First-principles data

Crystal & Symmetry & System & Theory & Remark & Result \\
\hline
C$_{2}$Ga$_{2}$MoTa$_{3}$ (11-20) surface & P3m1, #156 & 6.2 Å thick film & vdW-DF3-opt1 & - & work function 4.09 eV \\
UCuPO & P4/nmm & (100) surface, 7.4 Å film & MACE-MPA-0 (machine-learned potential) & - & surface energy 1.24 J m-2 \\
ordered Sn$_{0.2}$Ge$_{0.8}$Se$_{0.4}$Te$_{0.6}$ (11-20) surface & R3m, #160 & 8.3 Å thick film & HSE12 & - & computed band gap E$_{g}$ 1.11 eV \\
MoReS$_{6}$Se$_{2}$W$_{2}$ & - & sheet & HSE06 & doubtful & work function 4.52 eV \\
Sc4IrBi2 & I4/mcm & (100) surface, 11.0 Å film & PBEsol & - & near-Fermi-level density of states (DOS, window half-width ≈ 0.2 eV) 0.702 states/eV per atom \\
Ca$_{2}$O$_{5}$STi$_{2}$ & Fmm2, #42 & - & r2SCAN & doubtful & average electron effective mass 2.03 m_0 \\
Au$_{3}$CuIn$_{2}$Sn$_{3}$ & P3m1, #156 & neutral Au-on-In antisite defect (4-fold site), 36-atom simulation cell & vdW-DF-cx & - & near-Fermi-level density of states (DOS, window half-width ≈ 0.4 eV) 0.358 states/eV per atom \\
ordered Sc$_{0.375}$In$_{0.375}$Ga$_{0.25}$N & P2/m, #10 & Si substitutional on Ga (site 2 of 2), 1/4 substitution & HSE06 & doubtful & ΔE$_{sub}$ 0.65 eV \\
P$_{3}$Pd & Im-3, #204 & As substitutional on P, 1/24 substitution & r²SCAN+D3(BJ)-ATM+SOC & doubtful: it includes the strain energy of another functional's geometry & ΔE$_{sub}$ 0.28 eV \\
CrLaS$_{3}$ (010) surface & Pnma, #62 & 7.5 Å thick film & HSEsol & - & maximum spin magnetic moment on a single atom 2.919 Bohr magnetons \\
Al$_{2}$MgO$_{4}$ & I4$_{1}$/amd, #141 & As substitutional on O, 1/16 substitution & HSE06 & doubtful: it includes the strain energy of another functional's geometry & ΔE$_{sub}$ 10.12 eV \\
AlGa$_{3}$Zn$_{3}$ & R-3, #148 & neutral Zn-on-Ga antisite defect, 28-atom simulation cell & r²SCAN+SOC & - & near-Fermi-level density of states (DOS, window half-width ≈ 0.4 eV) 0.271 states/eV per atom \\